According to PET-OMat-S (machine-learned potential), Mg2ReB6 (P6/mmm) has an elastic constant C44 of 84.36 GPa.
According to GFN1-xTB (tight binding), ordered InP0.25As0.75 (P3m1) has an elastic constant C44 of 12.44 GPa, a Poisson's ratio (Hill average) of 0.374, a Vickers hardness (empirical estimate) of 2.337 GPa, a longitudinal speed of sound in a polycrystal of 3.790 km/s, a transverse speed of sound in a polycrystal of 1.698 km/s and an elastic Debye temperature of 188.6 K.